First-principles data

crystal  space group  theory  remark  dissociative adsorption barrier of gas-phase NH<sub>3</sub> (RPBE) [eV]  dissociation barrier of adsorbed NH<sub>3</sub> (RPBE) [eV]  E<sub>TS</sub> for NH<sub>3</sub> dissociation in RPBE [eV]  dissociative chemisorption energy of NH<sub>3</sub> with fragments on neighbouring sites at the RPBE level [eV]
(2 1 0)-oriented ScNiAs surface  Pnma  RPBE  on (210), N next to Sc, H to Ni and Sc  0.40  1.20  0.4  -0.43